{"formula": "Ba2PtScO3", "sg": "P4/nmm", "case": "(100) surface", "xc": "DFT-r2SCAN", "specific surface energy [J m-2]": 0.57}
{"formula": "trigonal Zr8N9", "sg": "P-3m1", "xc": "DFT-r2SCAN", "E_hull (compound itself excluded from the hull) [meV per atom]": 67, "DOS at E_F [per eV per atom]": 0.23}